At the transition-state theory on r2SCAN+rVV10 (no better than guessing on published processes) level, the initial uptake of methoxo(methyl)bis(methylcyclopentadienyl)hafnium after the inhibitor acetic acid (100 Pa; a full layer wherever it stays) on clean Cu(111) compared with amorphous SiO₂ with an OH density of 4.1 nm⁻² (precursor at 10 Pa) (remark: this method missed its lab check on sticking probabilities; first steps on ideal surfaces, not a film's selectivity; one patch of a glass that a learned potential made; the limits are for a further step that takes 1 s or no time; the reference surface relaxed to a lower form; the slab has a lower form; this approach missed its lab check on selectivity; uptake on Cu(111) is rough; uptake on SiO2 may be too low) shows a lower limit of log10 of the uptake rate on Cu(111) over that on SiO2 (150 °C) of -16.1, a lower limit of log10 of the uptake rate on Cu(111) over that on SiO2 (250 °C) of -13.0, a upper limit of log10 of the uptake rate on Cu(111) over that on SiO2 (150 °C) of -12.9 and a upper limit of log10 of the uptake rate on Cu(111) over that on SiO2 (250 °C) of -10.4.